Computed values

Cs2Rb2AgAuP2 (space group C2), +1.2% shear strain between [010] and [100] by HSE06 -> mean distance to the nearest neighbour 3.001 Å, shortest distance from P to its first shell of neighbours 2.406 Å, longest distance from P to its first shell of neighbours 2.452 Å
Cs2CdF4 (space group I4/mmm, No. 139), on the lattice of Cs2MnF4 by HSE06 -> mean distance to the nearest neighbour 2.417 Å, mean distance from the Cd site to its 6 nearest neighbours 2.204 Å